Simulation summary

Q: What does DD-r2SCAN give for a pair made of an interstitial fluorine atom and a substitutional germanium atom in Si (net spin 1 μB at charge 0 and 0 μB at charge -1, in a metastable form at charge 0) (remark: one charge is never the lowest (negative U); the pair isn't bound at some charges; from an extrapolated curve; such barriers missed their lab check, and real ones can be far lower)?
A: The Marcus barrier height for electron trapping at the defect with charge 0 is 1.43 eV, the classical hole capture barrier at charge -1 from the configuration coordinate diagram is 0.01 eV and the Marcus hole-capture barrier, q = -1 is 0.01 eV.